Computed values

According to RPBE//rev-vdW-DF2, the reaction SiIN(C(CH3)(NCH3))(CH3)* → Me-amd* + SiI* on Co/Si-terminated CoSi2(110) (Me-amd: N,N'-dimethylacetamidinate) has a forward barrier Ea,fwd, referenced to the adsorbed reactant of 0.16 eV.
According to rev-vdW-DF2, AlCl2I(ads) → AlCl2(ads) + I(ads) on Al-terminated D023-ZrAl3(110) (remark: this method missed its lab check; the saddle is mainly another motion than the bond's breaking) has a forward barrier Ea,fwd, referenced to the adsorbed reactant of 0.03 eV and an apparent activation barrier, referenced to the gas-phase reactant of -2.34 eV.
According to r²SCAN+rVV10//rev-vdW-DF2, the reaction Ru(CH2CHCH2)2(cod)* → Ru(CH2CHCH2)(CH2CCH2)(cod)* + H* on Ru(0001) precovered with 1.9 CH2CHCH2 per nm² (1.59 nm² cell, cod: 1,5-cyclooctadiene) (remark: the same calculation in rev-vdW-DF2 missed its lab check on clean surfaces' barriers) has a forward barrier Ea,fwd, referenced to the adsorbed reactant of 0.73 eV.
At the optB88-vdW//rev-vdW-DF2 level, the reaction SiCl4* → SiCl3* + Cl* on Si-terminated C54-TiSi2(111) precovered with 10.3 Cl per nm² (1.36 nm² cell) (remark: the same calculation in rev-vdW-DF2 missed its lab check on clean surfaces' barriers; the surface itself rearranges; the layer rearranges into a lower form than its reference; an adsorbed state may be short-lived; the layer has a lower arrangement that the search missed; the barrier may be too high, as the path starts above the reactants' lowest state; counts from the reactant's rearranged layer; the top may be too high, as its layer is in a higher form than the reactant's; may include a further rebuilding of the surface; the barrier may be too low, as DFT didn't follow the whole path) shows a forward barrier Ea,fwd, referenced to the adsorbed reactant of 2.18 eV.